- reduced-density amorphous InGaZnO4 (ρ = 4.75 g cm⁻³), O atom (bonded to 1 In, 1 Ga and 1 Zn at 1.82 to 2.17 Å), pristine structure from quench run 5: DFT (r2SCAN) (remark: such values missed their lab check; a learned potential made the glass) ¹⁷O C_Q 3.91 MHz, asymmetry η_Q of the quadrupole coupling tensor 0.89
- fluorine-covered α-cristobalite SiO2(101) at 4.9 F atoms/nm², etch step (*O)3SiF + CF2(g) → (*O)2SiF-CF2-*O (CF2 inserting into the Si-O back bond), cell area 1.63 nm²: transition-state theory on HSE06-D3(BJ)//r2SCAN+rVV10 with a CCSD(T) cluster correction (remark: r2SCAN+rVV10 missed its lab check on barriers) log10 of the elementary-step rate per free surface site in s⁻¹ from the gas at p = 1 Torr and T = 25 °C -12.4, log10 of the elementary-step rate per free surface site in s⁻¹ from the gas at p = 1 Torr and T = 250 °C -6.7, log10 of the elementary-step rate per free surface site in s⁻¹ from the gas at p = 1 Torr and T = 600 °C -3.4, log10 of the elementary-step rate constant in s⁻¹ from the adsorbed state at T = 25 °C -5.0, log10 of the elementary-step rate constant in s⁻¹ from the adsorbed state at T = 250 °C 1.6